Computed values

[r²SCAN] ordered W₀.₅Mo₀.₅Se₁.₅Te₀.₅ in #156, ε_biax = +1.6% in the (0001) plane: computed direct gap Eg,dir = 0.758 eV
[LDA] Janus SnSSe, +3.6% [112̄0] uniaxial strain: computed direct gap Eg,dir = 0.658 eV